Compound & Symmetry & System & Method & Intragranular κ_lat along the a axis (grain size 100 nm) [W m-1 K-1] & κ_L ∥ b (within one 100 nm grain) [W m-1 K-1] & Lattice contribution to the thermal conductivity along c within one grain of size 100 nm [W m-1 K-1] \\
\hline
Mg6CdZnO8 & P4/mmm & at 600 K & DFT-r2SCAN & 3.9 & 3.9 & 3.6 \\
Ca4Al2Si2O11 & C2 & at 600 K & DFT-r2SCAN & 2.5 & 2.2 & 2.3 \\
orthorhombic perovskite NiNaF3 & - & 300 K & r2SCAN+U & 3.0 & 3.1 & 2.9 \\
BaSrCu2O4 & Amm2 & at 600 K & DFT-r2SCAN & 2.3 & 1.2 & 1.4 \\
PdNiMgF6 & P4_2nm, #102 & 300 K & r2SCAN+U & 5.5 & 5.5 & 6.0 \\
Pt3CdO6 & Cmmm, #65 & 300 K & DFT-r2SCAN & 15 & 14 & 24 \\
VCrSc2O6 & R3, #146 & 600 K & r2SCAN+U & 5.5 & 5.5 & 4.8 \\
Gd3ScO6 & Cmc21 & at 600 K & DFT-r2SCAN & 1.7 & 1.5 & 2.1 \\